With r²SCAN + SOC, we obtain for electrons in K₂SiP₂ (space group Ibam) a S (900 K, doping 1e+18 cm⁻³) of -689 uV/K, a S (900 K, doping 1e+19 cm⁻³) of -491 uV/K, a S (900 K, doping 1e+20 cm⁻³) of -297 uV/K and a S (900 K, doping 1e+21 cm⁻³) of -135 uV/K.
With r²SCAN+rVV10, we obtain for Ge4Se3S (space group P-1) (at 600 K) a median heat-carrier speed in the least thermally conductive direction of 1.3 km/s and a median relaxation time τ of the heat carriers in the most thermally resistive direction of 15 ps.
With r²SCAN + SOC, we obtain for electrons in zinc trifluoromethanesulfonate (ZnC₂S₂O₆F₆) (space group R-3) a maximum PF/τ at room temperature of 5.1 ×10¹⁰ W/(m K² s), a maximum PF/τ at 600 K of 8.0 ×10¹⁰ W/(m K² s) and a maximum PF/τ at 900 K of 8.1 ×10¹⁰ W/(m K² s).
Calculations on LaHf₂F₁₁ (space group Ibam) with r²SCAN yield a one-dimensional r.m.s. amplitude of vibration of lanthanum atoms at 0 K of 0.032 Å, a one-dimensional r.m.s. amplitude of vibration of hafnium atoms at 0 K of 0.028 Å and a one-dimensional r.m.s. amplitude of vibration of fluorine atoms at 0 K of 0.069 Å.